First-principles data

According to PET-MAD-S 1.6 (machine-learned potential), SnSi5C6 (Pm) has an enthalpy of formation of -0.1 eV/atom.

At the PBE level, In2Ga3As5 (C2) (remark: doubtful: it includes the strain energy of another functional's geometry) shows an enthalpy of formation of -0.3 eV/atom.